Simulation summary

compound, symmetry, case, theory, remark, result
(010)-oriented orthorhombic AgInS₂ surface, -, "AgInS₂ termination above AgInS₂, from the bulk band edges", hybrid DFT (HSE06), -, conduction band minimum below the vacuum level 4.82 eV
(101̄0)-oriented HfPdGa surface, "P6̄2c, no. 190", "a half layer of Ga termination above 2 Pd and, on the other side, a half layer of Ga termination above Hf", DFT (r2SCAN), -, γ_avg 1.97 J m-2; average tensile surface stress (τ11 + τ22)/2 1.6 N/m
LaHPo, P-6m2, self-trapped electron, DFT (r2SCAN), no self-trapped carrier was found, trapping energy E_trap 0.00 eV
MgTa₂O₆, "P4₂/mnm, no. 136", point defect Mgᵢ, r2SCAN with HSE06 band edges, further charges may be stable, charge-state transition level (+2/+1) referenced to the VBM 3.88 eV; charge-state transition level (+2/+1) under the CBM 0.52 eV
2H-ZnS, -, point defect S(Zn), hybrid DFT (HSE06), -, "ZPL position for hole capture by a center of charge -1 2.00 eV; reorganization energy for hole capture by the q = -1 defect 0.91 eV; average phonon energy for hole capture in charge state -1 23 meV; S (Huang–Rhys, lower bound) for h⁺ capture at q = -1 40.2; classical barrier height Eb for nonradiative h⁺ capture at q = -1 0.33 eV; PL peak position for radiative hole capture by the -1 charge state 1.09 eV"
ordered zinc-blende InGaAs₂, -, "Niᵢ migration, q=0", RPA+ on HSE06's orbitals, The program warned of gap_may_close, migration energy Em for 3D transport 0.51 eV
(110)-oriented RbMg₄Mn₆O₁₅ surface, "Im3̄m, no. 229", RbMg₂O₂ (out of RbMg₂O₃) termination above 2 Mn, DFT (r2SCAN), -, WF 2.10 eV
trigonal SbI₃, -, "point defect Mg(Sb), in equilibrium with the host's decomposition products", r2SCAN+rVV10 with HSE06 band edges, further charges may be stable, ΔHf (EF = E_VBM + Eg/2) 0.00 eV
AgCd2GaS4, Pmn21, "(010) surface, ending in S over Ag", DFT (r2SCAN), -, mean of the two principal surface stresses (tension positive) 0.2 N/m
Gd0.5Dy1.5O3, Ia-3, random alloy, DFT (r2SCAN), -, enthalpy of mixing 1.6 meV per atom; interaction parameter of mixing Ω_mix 0.022 eV per shared site; net spin magnetic moment excluding Dy 4f moments 0.00 μB per atom; density ρ 8.15 g/cc; excess volume relative to Vegard's law 0.0 %
(0001)-oriented Y₃As₂P surface, "P3̄m1, no. 164", "a half layer of Y termination above As, Y and P", DFT (r2SCAN), -, mean of the two principal surface stresses (tension positive) -0.8 N/m
(110)-oriented Pd₉Te₄ surface, "P2₁/c, no. 14", 3 Pd termination above Pd, DFT (r2SCAN), -, WF 4.75 eV
LuNi4Au, F-43m, "(110) surface, ending in half a plane of Ni over LuNi2Au", DFT (r2SCAN), -, sphere-integrated magnetic moment of the topmost nickel atoms 0.63 μB
(101̄1)-oriented Ba₃O₂S surface, "P3̄m1, no. 164", "a half layer of Ba termination above O, Ba and S, from the bulk band edges", hybrid DFT (HSE06), -, ionisation energy 3.86 eV
(0001)-oriented Ti₃Bi₂ surface, "R3̄m, no. 166", Bi termination above 3 Ti, DFT (r2SCAN), -, WF 3.72 eV
Ba₃Mo₂O₂(PO₄)₄, "P1̄, no. 2", -, r2SCAN+U, -, heat of formation -2.76 eV per atom